crystal	case	functional	remark	result
Si(111), with one H on each top Si atom	surface Si atom (bonded to 3 Si, and to O of the adsorbate; 0.8 Å below the adsorbate-free surface's top heavy atom) beside reacted MoO2Cl2 (split into Cl2MoO (on H and Si) and O (on Si)), coverage 0.87 per nm²	PBEsol ΔSCF on r²SCAN+rVV10 geometries	its lab check passed, but had no case like this; other products may be lower	BE(Si 2p3/2) relative to E$_{vac}$ of the surface prior to adsorption (single-line experimental calibration) 104.88 eV; binding energy offset of the silicon 2p3/2 photoemission peak from the substrate's own peak 0.75 eV
a-SiO$_2$ with OH coverage of 4.1 nm⁻²	Si atom (in a molecule with no bond to the surface; bonded to 3 O and C) of intact adsorbed SiPh(OMe)3, coverage 0.69 × 10¹⁴ cm⁻²	PBEsol ΔSCF on r²SCAN+rVV10 geometries	its lab check passed, but had no case like this; one small patch, and a learned potential made the glass; the surface is metastable, as it has a lower form	BE(Si 2p3/2) relative to E$_{vac}$ of the surface prior to adsorption (single-line experimental calibration) 107.37 eV; binding energy offset of the silicon 2p3/2 photoemission peak from the substrate's own peak -1.21 eV
NiSi(010) (clean surface, Pnma indexing, b = shortest axis)	surface Si atom (bonded to 4 Ni and Si, and to Cl of the adsorbate; 0.1 Å below the adsorbate-free surface's top heavy atom) beside intact adsorbed SiCl4, coverage 0.89 × 10¹⁴ cm⁻²	RPBE ΔSCF on r²SCAN+rVV10 geometries	its lab check passed, but had no case like this; the thin slab distorts; the surface is metastable, as it has a lower form; at best metastable, as a reacted form is lower	BE(Si 2p3/2) relative to the Fermi edge with single-line experimental calibration 99.99 eV; binding energy offset of the silicon 2p3/2 photoemission peak from the substrate's own peak 0.31 eV